Computed values

GaAl₂As₃ in Cmc2₁, (010) face, d_slab = 10.4 Å; MACE-MPA-0 (machine-learned potential); surface formation energy: 0.6 J/m²
HfTiV₂N₄ in R3m, (112̄0) face, d_slab = 7.5 Å; MACE-MPA-0 (machine-learned potential); surface formation energy: 2.0 J/m²